InGeSbSe4 (space group R3m, rhombohedral), [11-20]–[0001] shear strain: +6.75%; rVV10; lowest ω_opt(Γ) (< 0 if imaginary): 29.17 cm^-1
HfTeS4 (space group C2/m); rVV10; lowest ω_opt(Γ) (< 0 if imaginary): 37.63 cm^-1